* Ti3S2Se2Te2 (C2/m), on the lattice of Hf3S2Se2Te2: LDA (remark: doubtful) DOS near E_F (about ±0.2 eV) 0.355 states/eV per atom
* N1 Sr2 (#166), +2.4% uniaxial strain along [0001], other dimensions held: PW91 DOS near E_F (about ±0.2 eV) 0.316 states/eV per atom, Fermi velocity averaged over the Fermi surface 4.767 10⁵ m/s, elastic strain energy 1.933 meV/atom, axial stress under uniaxial loading (tensile positive) 0.929 GPa
* TaVO4 (Cmmm): PW91 DOS near E_F (about ±0.2 eV) 0.511 states/eV per atom, spin polarization near E_F 96.42 %, largest local magnetic moment (spin contribution) 1.782 Bohr magnetons
* Ba1 Hf1 Pt2 (#38): LDA DOS near E_F (about ±0.2 eV) 0.719 states/eV per atom, Fermi velocity averaged over the Fermi surface 3.145 10⁵ m/s
* As2 In4 N1 Sb1 (#6): PBEsol DOS near E_F (about ±0.2 eV) 0.124 states/eV per atom
* ordered Ga₀.₅In₀.₅As (#12), on the lattice of GaInSb2: PBEsol DOS near E_F (about ±0.2 eV) 0.455 states/eV per atom, Fermi velocity averaged over the Fermi surface 7.283 10⁵ m/s
* Cd1 Cu3 O4 (#6): PBEsol DOS near E_F (about ±0.2 eV) 0.700 states/eV per atom
* WNb (Cmmm), on the lattice of WMo: r2SCAN DOS near E_F (about ±0.2 eV) 0.528 states/eV per atom, Fermi velocity averaged over the Fermi surface 8.523 10⁵ m/s
* Mo1 Re1 S1 Te3 (#156): r2SCAN DOS near E_F (about ±0.2 eV) 0.663 states/eV per atom
* C1 N4 Nb3 Ti2 (#71), +1.2% biaxial strain in the (010) plane: optB88-vdW DOS near E_F (about ±0.2 eV) 0.426 states/eV per atom
* Ag1 Br2 F2 Sb1 (#99), +1% biaxial strain in the (001) plane: PBE+D3(BJ) DOS near E_F (about ±0.2 eV) 0.058 states/eV per atom, elastic strain energy 0.405 meV/atom, average in-plane normal stress (+ tensile, − compressive) 0.283 GPa
* CoAgSn8 (C222): RPBE DOS near E_F (about ±0.2 eV) 0.389 states/eV per atom
* Ge1 Pt1 W1 (#107): PBE DOS near E_F (about ±0.2 eV) 0.581 states/eV per atom, Fermi velocity averaged over the Fermi surface 4.130 10⁵ m/s
* Ti3Nb3C4 (P-3m1): vdW-DF DOS near E_F (about ±0.2 eV) 0.476 states/eV per atom
* SCl6 (Im-3m): rev-vdW-DF2 DOS near E_F (about ±0.2 eV) 0.914 states/eV per atom
* Hf1 P6 Sr1 (#8), on the lattice of SrHfAs6: PBE DOS near E_F (about ±0.2 eV) 0.328 states/eV per atom